According to r2SCAN meta-GGA, YCo2Ni2Sn6 (Fmm2, orthorhombic) has an average bond length from Ni to its 8 closest atoms of 2.638 Å.
At the r2SCAN meta-GGA level, Ni3Si4 (C2/m) shows an average bond length from Ni to its 8 closest atoms of 2.368 Å.